Computed values

clean TiN(100) surface, reaction [C4H3S]* + Mo(CO)6 → [C4H3S]Mo(CO)5* + CO at a full inhibitor layer of thiophene (bound by thiophene → C4H3S* + ½ H2; 3.9 per nm²), less one molecule per cell,, surface cell area 1.78 nm², p = 10 Pa / transition-state theory on rev-vdW-DF2//r2SCAN+rVV10 (remark: not checked against measurements; from a constrained structure, not a true saddle; with estimated vibrations) / log10 of the net rate per site in s⁻¹, ignoring competing reactions (150 °C) -15.1 / log10 of the net rate per site in s⁻¹, ignoring competing reactions (250 °C) -12.6 / log10 of the net rate per site in s⁻¹, ignoring competing reactions (350 °C) -10.9
hydroxylated monoclinic HfO2(-111), with 2.3 terminal OH and 2.3 bridging OH per nm², reaction [C6H6N]* + Ru(EtCp)2 → EtCp* + [C6H6N]Ru(EtCp) (Ru(EtCp)2 = bis(ethylcyclopentadienyl)ruthenium) at a full inhibitor layer of aniline (bound by aniline + OH* → C6H6N* + H2O; 4.6 per nm²), less one molecule per cell,, 1.31 nm² cell, gas at 10 Pa / transition-state theory on HSE06-D3(BJ)//r2SCAN+rVV10 (remark: not checked against measurements; from a constrained structure, not a true saddle; with estimated vibrations) / log10 of the rate constant of the reaction from the adsorbed state in s⁻¹ (250 °C) -48.9
amorphous SiO2 surface with an OH density of 4.1 nm⁻², reaction O-H* + Cu(hfac)2 → O-Cu(hfac)* + Hhfac (Cu(hfac)2 = bis(hexafluoroacetylacetonato)copper) at a full inhibitor layer of (dimethylamino)trimethylsilane (bound by SiMe3(NMe2) + H* → SiC3H9* + C2H7N; 2.8 per nm²), less one molecule per cell,, lateral cell area: 1.45 nm² / rev-vdW-DF2//r2SCAN+rVV10 (remark: not checked against measurements; an unconfirmed saddle; one patch of a glass that a learned potential made; the slab has a lower form) / transition-state energy (relative to the separated reactants) 0.55 eV / activation barrier (from the adsorbed state) 1.38 eV / shift of the transition-state energy by the inhibitor (inhibited less uninhibited surface, each at its best site) 0.72 eV
clean Cu(111) surface, bis(ethylcyclopentadienyl)ruthenium adsorbed on a full inhibitor layer of p-toluidine (bound by toluidine → C7H8N* + ½ H2; 4.0 per nm²), less one molecule per cell,, lateral cell area: 1.48 nm² / r2SCAN+rVV10 / shortest distance from the molecule's H to an inhibitor's H 2.13 Å / height of the precursor's Ru above the undisturbed layer's top heavy atom 0.9 Å / net Bader charge of the adsorbed molecule 0.00 e
clean W(110) surface, reaction [C11H26NSi]* + HfCp(NMe2)3 → NMe2* + [C11H26NSi]Hf(C5H5)(NMe2)2* (HfCp(NMe2)3 = (cyclopentadienyl)tris(dimethylamido)hafnium) at a full inhibitor layer of (dimethylamino)dimethyl(octyl)silane (bound by SiMe2(nOct)(NMe2) → SiC11H26N* + CH3*; 1.3 per nm²), lateral cell area: 1.48 nm² / r2SCAN+rVV10 (remark: not checked against measurements; from a constrained structure, not a true saddle) / transition-state energy (relative to the separated reactants) 3.55 eV / activation barrier (from the adsorbed state) 4.50 eV
bare Ru(0001), reaction Ru(tmm)(CO)3 → C7H5O3Ru* + H* (by C-H scission; Ru(tmm)(CO)3 = tricarbonyl(trimethylenemethane)ruthenium) at a full inhibitor layer of FC6H4NH2 (bound by FC6H4NH2 → C6H5NF* + ½ H2; 2.5 per nm²), 1.57 nm² cell, gas at 10 Pa / transition-state theory on rev-vdW-DF2//r2SCAN+rVV10 (remark: not checked against measurements; from a constrained structure, not a true saddle; the top may be a constrained point on the way into the layer; with estimated vibrations) / log10 of the rate constant of the reaction from the adsorbed state in s⁻¹ (250 °C) -2.0 / log10 of the reverse rate constant in s⁻¹ (250 °C) 6.3 / log10 of the reaction probability per collision (250 °C) -15.3